Computed values

Task: estimate the r2SCAN with semicore states result for an O atom (bonded to 1 In and 3 Zn at 1.93 to 2.21 Å) in amorphous InZnO_x (In/Zn = 1/2) (defect-free, quenched sample 7) (remark: such values missed their lab check; a learned potential made the glass).
Answer: ¹⁷O quadrupole coupling C_Q (eQV_zz/h) -1.37 MHz

Q: What does PBEsol on HSE06 geometries give for an Al atom occupying a Zr lattice site paired with a missing O atom in ordered Hf0.5Zr0.5O2 (space group Pc, monoclinic) (polar orthorhombic phase, Hf and Zr in alternate (001) planes, charge 0, spin 1/2, on the O site with 2 Hf and 2 Zr at a mean 2.19 Å, about C1 symmetry, nucleus: Hf with 6 O at 2.03 to 2.25 Å, 3.44 Å from the atom with the most spin) (remark: hardly checked against measurements for such a metal; the isotropic part lacks core polarization)?
A: The Hf-177 isotropic HFCC is 18.9 MHz and the ¹⁷⁷Hf dipolar HFC A_dip (A∥ = A_iso + 2A_dip) is 6.37 MHz.

Q: What does DFT-r2SCAN give for Zn on Ga's site next to interstitial Li in zinc-blende GaAs (space group F-43m) (charge 0, C2v symmetry, local vibrational mode: the highest of 3)?
A: The harm. freq. is 402 cm^-1, the harmonic vibrational frequency (64-site supercell, single k-point) is 404 cm^-1 and the ω_harm (⁶Li substituted for ⁷Li at the defect Li) is 430 cm^-1.

Task: estimate the r2SCAN+rVV10//rev-vdW-DF2 result for the step SiICH3* → CH3* + SiI* on the (131) surface of C54-TiSi2 (a < b < c) with Si/Ti termination (remark: the same calculation in rev-vdW-DF2 missed its lab check).
Answer: energy barrier for the surface reaction from the adsorbed initial state 1.47 eV

Task: estimate the LAK on r2SCAN geometries result for an O atom (bonded to 2 In and 2 Ga at 1.89 to 2.47 Å) in amorphous oxide with a metal composition of In:Ga:Zn = 1:4:1 (defect-free, quenched sample 8) (remark: such values missed their lab check; a learned potential made the glass).
Answer: ¹⁷O quadrupole coupling C_Q (eQV_zz/h) 3.68 MHz

Task: estimate the HSE06 + transition-state theory with a kT/h prefactor result for O vacancy close to the GaN(0001)/Al2SiO5 interface (1.1 Å into the amorphous Al2SiO5 from interface 2, the N face, (000-1), of GaN against Al2SiO5, total charge +1, reaction: H in the O vacancy → the vacancy + H on a nearby anion) (remark: one path at one site in one model; may include a change elsewhere in the stack; not checked against measurements).
Answer: lg(k_f/s⁻¹), ZPE-corrected, at 125 °C -15.6, lg(k_f/s⁻¹), ZPE-corrected, at 400 °C -3.7, log10 k_r (s⁻¹, ZPE-corrected, T = 125 °C) -8.6 and log10 k_r (s⁻¹, ZPE-corrected, T = 400 °C) 0.4

Task: estimate the r2SCAN+rVV10 result for a Bi atom occupying a Te lattice site in zinc-blende ZnTe.
Answer: Bader charge of the Bi atom in charge state +1 -0.17 e, Bader charge of the Bi atom in charge state 0 -0.33 e and Bader charge of the Bi atom in charge state -1 -0.48 e

Q: What does RPBE give for adsorbed N atom on the bare (0001) surface of rhenium (coverage 0.95 per nm²) (remark: the same calculation in r2SCAN+rVV10 missed its lab check)?
A: The electronic adsorption energy ΔE_ads, exothermic negative is -6.23 eV and the adsorption energy relative to ½ N2 is -1.17 eV.

Task: estimate the HSE06 ΔSCF on r2SCAN+rVV10 geometries result for a C atom (bonded to H, 2 C and Pt, and to Zr of the surface) of intact adsorbed Pt(MeCp)Me3 on hydroxylated monoclinic ZrO2(-111), with 4.5 bridging OH per nm² (coverage 0.75 per nm²) (remark: not checked against measurements).
Answer: core-level C 1s binding-energy shift (relative to C bonded to H, 2 C and Pt in gaseous Pt(MeCp)Me3, 1.41, 1.43 and 2.33 Å from its heavy neighbours) -1.07 eV

Q: What does PBE0-D4//rev-vdW-DF2 give for solid Gd(C13H28N3)(C5H5)2 (C13H28N3 has SMILES CC(C)N=C([N-]C(C)C)N(C(C)C)C(C)C) (molecular crystal, space group P21/c, 4 formula units per primitive cell, hypothetical packing copied from the Y analogue) (remark: the same calculation in rev-vdW-DF2 missed its lab check on differences between like compounds)?
A: The vibrationless sublimation energy Δ_subE at 0 K is 118.9 kJ/mol, the subl. enthalpy (298 K, ΔE_static − 2RT approximation) is 113.9 kJ/mol and the change in D4 dispersion energy on sublimation (static, gas minus crystal) is 134.5 kJ/mol.

Task: estimate the DFT-r2SCAN result for diffusion of Ag-site vanadium via Ag vacancies in face-centered cubic Ag (path: the lowest for long-range travel) (remark: a rival form or path lies close; the same calculation in PBEsol missed its lab check).
Answer: lowest eigenvalue of the saddle-point elastic dipole tensor relative to the orientation-averaged ground state (positive for lattice expansion) -1.0 eV, intermediate principal component of the activation elastic dipole, saddle point minus orientation-averaged ground state (positive if it expands the crystal) 1.2 eV and max. principal value of the migration dipole tensor, transition state minus orientational average of the ground state (> 0 for expansion) 5.3 eV

Task: estimate the optB88-vdW//rev-vdW-DF2 result for chlorine adatom on Si-terminated WSi2(112) (tetragonal) bearing 4.8 preadsorbed CH3 groups per square nanometre (1.24 nm² cell) (remark: the same calculation in rev-vdW-DF2 missed its lab check on clean surfaces).
Answer: adsorbate binding energy (negative = attractive) -2.89 eV and ΔΔE_ads vs. clean surface (positive = weaker binding) 0.91 eV

Task: estimate the DFT-HSE06 result for Pt on Al's site in alpha-Al2O3 (space group R-3c) (charge +2, spin 1/2, about C1 symmetry, nucleus: O with 4 Al at 1.85 to 2.00 Å, 3.49 Å from the atom with the most spin).
Answer: smallest-magnitude principal value of the ¹⁷O hyperfine tensor 2.14 MHz, oxygen-17 hyperfine interaction tensor eigenvalue with the middle absolute value 2.19 MHz, ¹⁷O A-tensor eigenvalue of largest magnitude -14.2 MHz and core spin-polarisation contribution to A_iso(¹⁷O) 4.35 MHz

Q: What does r2SCAN+rVV10 give for the band of the bend of CH bonded to two C and Ru (the 4th highest in wavenumber of 4 such; 6 modes per cell) at the reacting site after the step O-H* + Ru(EtCp)(dmpd) → O-Ru(EtCp)* + Hdmpd (dmpd = 2,4-dimethylpentadienyl) on hydroxylated monoclinic HfO2(-111) with terminal and bridging OH densities of 2.3 and 2.3 nm⁻² respectively (1.3 nm² cell) (remark: such values missed their lab check in r2SCAN+rVV10; the product may have lower forms)?
A: The lower end of the band's harmonic frequency range is 818 cm^-1, the ν̃_harm of the band's highest-wavenumber component is 915 cm^-1 and the ω_harm for an E-field along the surface normal is 867 cm^-1.

Q: What does RPBE give for N solute atom at a CSL interface of Cu(111) and Mo(110) (one solute atom per 1.11 nm², matched at 10:8 surface cells, rotated by 5.3°, Mo strained by 0.3% and -1.7%) (remark: the same calculation in r2SCAN missed its lab check; an idealized interface, with no sites tried inside the Mo; the conductor would break within itself first)?
A: The effect of solute on work of separation, per solute atom, Rice-Wang (positive = cohesion-enhancing, negative = embrittling), Cu-side fracture surface carrying the solute is 1.90 eV.

Task: estimate the HSE06-D3(BJ)//r2SCAN+rVV10 result for the etch reaction ScF3(s) + 3 Htfac(g) → Sc(tfac)3(g) + 3 HF(g) (tfac = trifluoroacetylacetonate) of ScF3 in its bulk form (space group Pm-3m) (remark: only r2SCAN+rVV10 has a lab check's verdict).
Answer: energy of the overall reaction per atom removed 2.21 eV